Computed values

formula; space group; functional; remark; result
RhCu₅Zn₆; Cmmm, #65; r2SCAN; -; "ε2^inter(0.5 eV) 127; ε2^inter(0.75 eV) 66; ε2^inter(1 eV) 43; ε2^inter(1.25 eV) 22; ε2^inter(1.5 eV) 13; ε2^inter(2 eV) 8.8"
C₁₁H₂₁NO₄; P2₁, #4; r2SCAN+rVV10; -; "per-atom electron population of the occupied N(2p) states 3.4; occupied N 2p band center relative to the valence band maximum -4.56 eV"
Ca2FeNi3As4; P-4m2; r2SCAN; metallic, and in good metals electrons carry most of the heat; "K/μ 2.40; longitudinal wave speed cL 5.07 km s⁻¹; sound velocity vT (shear mode) 2.62 km s⁻¹; mean sound speed 2.94 km s⁻¹; Debye characteristic temperature 344 K; minimum lattice thermal conductivity 0.89 W/(m K)"
C₁₃H₁₅NO₄; P-1, #2; r2SCAN+rVV10; -; "first-neighbor distance r(C–H) 1.08 Å; first-neighbor distance r(C–O) 1.21 Å; first-neighbor distance r(C–N) 1.29 Å; shortest C–C bond length 1.39 Å; first-neighbor distance r(O–N) 1.40 Å"
KHg(HF2)F4; P-1; r2SCAN; -; "first-neighbor distance r(H–F) 1.14 Å; first-neighbor distance r(Hg–F) 1.92 Å; first-neighbor distance r(K–F) 2.69 Å"
KIrIn₃; Pm-3m, #221; r2SCAN; -; "ε2^inter(3 eV) 12; ε2^inter(5 eV) 4.8"
ordered Ta₂.₅Nb₂.₅Rh; C2/m, #12; r2SCAN; -; "Ta 5d projected DOS at the Fermi level (states/eV per Ta atom) 0.52; Nb 4d projected DOS at the Fermi level (states/eV per Nb atom) 0.52; Rh 4d projected DOS at the Fermi level (states/eV per Rh atom) 0.55"
RhPt₇B₃; Cm, #8; r2SCAN; -; volume 13.3 A^3/atom
Zr2RuAg; P4/mmm; r2SCAN; -; "intensity reflection coefficient at 450 nm 44 %; intensity reflection coefficient at 550 nm 49 %; intensity reflection coefficient at 633 nm 54 %; intensity reflection coefficient at 650 nm 56 %"
Nb5Cr; Cmmm; r2SCAN; -; "C11 220 GPa; C12 139 GPa; C13 104 GPa; C22 227 GPa; C23 97.7 GPa; C33 230 GPa"
C₂H₅N₃S₂; P2₁, #4; r2SCAN+rVV10 shifted to the HSE06 gap; -; "energy at which direct absorption first reaches 1 per micrometre 3.36 eV; computed absorption threshold measured from the band-gap energy 0.18 eV; energy at which direct absorption first reaches 10 per micrometre 3.65 eV; α at 589 nm (direct transitions only) 0.00 per μm; theoretical maximum power conversion efficiency of a 0.5 μm thick solar cell from direct absorption 2.0 %"
Cr₂Co₂₁B₆; Fm-3m, #225; r2SCAN; -; "saturation magnetization 0.98 T; spin polarization at the Fermi level -55 %"